Simulation summary

According to DFT-r2SCAN, Ti2InN (space group R-3m, No. 166) has an ε2^inter(0.5 eV) of 48, an ε2^inter(0.75 eV) of 37, an ε2^inter(1 eV) of 32, an ε2^inter(1.25 eV) of 28, an ε2^inter(1.5 eV) of 24 and an ε2^inter(2 eV) of 21. At the r2SCAN+U level, Sr2FeZrO6 (space group Fm-3m) shows an ε2^inter(0.5 eV) of 18, an ε2^inter(0.75 eV) of 9.7, an ε2^inter(1 eV) of 0.54, an ε2^inter(1.25 eV) of 0.15, an ε2^inter(1.5 eV) of 0.60 and an ε2^inter(2 eV) of 1.2.